Computed values

| crystal | space group | method | remark | magnetic moment [μB/atom] | experimental value |
|---|---|---|---|---|---|
| ferroelectric lithium metaniobate | R3c | r2SCAN+rVV10 | - | 0.0 | - |
| TiTaN | P-3m1 | DFT (r2SCAN) | - | 0.0 | - |
| ThHf4C5 | R-3m | DFT (r2SCAN) | - | 0.0 | - |
| Pr2WN4 | Fddd | DFT (r2SCAN) | 4f moments left out | 0.0 | - |
| spinel ZnIn2O4 | Fd-3m | DFT (PBEsol) | - | 0.0 | - |
| FeSb3O6 | Cmc21 | r2SCAN+U | - | 0.0 | - |
| GdIr2B2 | Fddd | DFT (r2SCAN) | - | 1.5 | - |
| strontium pyrotantalate | Cmcm | r2SCAN+rVV10 | - | 0.0 | - |
| Y2TcAl3 | P6_3/mmc | DFT (r2SCAN) | - | 0.0 | - |
| DyAgTe2 | P-421m | DFT (r2SCAN) | 4f moments left out | 0.0 | - |
| NdZrSb | I4/mmm | DFT (PBEsol) | 4f moments left out | 0.0 | - |
| In7WSe20 | P1 | r2SCAN+rVV10 | - | 0.0 | - |
| LiZr3N4 | I4/mmm | DFT (r2SCAN) | - | 0.0 | - |
| Ni3Al13 | R3c | DFT (r2SCAN) | - | 0.0 | - |
| YGaI | P-3m1 | rev-vdW-DF2 | - | 0.0 | - |
| Pt15MoSe16 | Fmm2 | DFT (r2SCAN) | the magnetic order is undecided | 0.0 | - |
| GdNiGa2 | Cmcm | DFT (r2SCAN) | - | 1.8 | - |
| orthorhombic lanthanum iron oxide | Pnma | r2SCANh | - | 0.0 | saturation moment per atom = 0.0088 μB (orthorhombic perovskite, single crystal, in a saturating field, weak ferromagnetic moment of canted antiferromagnet, bulk) |
| Ni2Ga3 | P-3m1 | DFT (r2SCAN) | - | 0.0 | - |
| Sr10MnRu4O20 | I4/m | DFT (r2SCAN) | the magnetic order is undecided | 0.4 | - |
| LaLuTe6 | Amm2 | r2SCAN+rVV10 | - | 0.0 | - |
| AgGePS | Pca21 | r2SCAN+rVV10 | - | 0.0 | - |
| Ta3MoS8 | Cm | r2SCAN+rVV10 | - | 0.0 | - |
| Sm2PtO4 | Cmce | DFT (r2SCAN) | 4f moments left out | 0.0 | - |
| FeCo5 | Cmmm | r2SCAN+rVV10 | - | 2.0 | - |
| AgAu4Sn | C2 | DFT (r2SCAN) | - | 0.0 | - |
| Mg4ZnO5 | I4/m | DFT (r2SCAN) | - | 0.0 | - |
| BiSc7Cr8Te8O48 | P-1 | r2SCAN+U | - | 0.0 | - |
| AgPd2F5 | C2/m | r2SCAN+rVV10 | - | 0.0 | - |
| La3AgSn3 | Cmcm | DFT (r2SCAN) | the magnetic order is undecided | 0.2 | - |
| Li2In2GeSe6 | Cc | r2SCAN+rVV10 | - | 0.0 | - |
| Cu7Al3 | C2/m | DFT (r2SCAN) | - | 0.0 | - |